* Li2AgSO4F (space group P-42m): HSE03+SOC electron band mass 0.55 m_0